Calculated properties

one-shot HSE06 on r2SCAN+rVV10 orbitals and geometries gives a free-standing (100) film of 6 cation layers cut from antipolar orthorhombic (Pbca) HfO2 (indexed on a 10.0 × 5.2 × 5.0 Å cell, bare) (remark: not checked against measurements; the k-mesh can miss a band edge) an ionisation energy (mean of both faces) of 8.19 eV, an electron affinity (mean of both faces) of 2.69 eV and a computed band gap (counting any surface states) of 5.50 eV.
HSE06 on r2SCAN+rVV10 geometries predicts that a Pca2_1 Hf0.5Zr0.5O2 (010) slab in vacuum (8 cation layers) (c-axis polarization, alternating hafnium and zirconium planes, uncovered surfaces) (remark: not checked against measurements; the k-mesh can miss a band edge) has an ionisation energy (mean of both faces) of 8.11 eV, an electron affinity (mean of both faces) of 2.86 eV and a computed band gap (counting any surface states) of 5.25 eV.
HSE06 on r2SCAN+rVV10 geometries gives a freestanding ZrO2 membrane with (011) faces and 8 cation layers, derived from the monoclinic P21/c polymorph (1 O replaced by NH on each surface per 38 Å² cell) (remark: this method missed its lab check; sensitive to the arrangement of H; the k-mesh can miss a band edge) an ionisation energy (from the bulk band edge, mean of both faces) of 6.98 eV.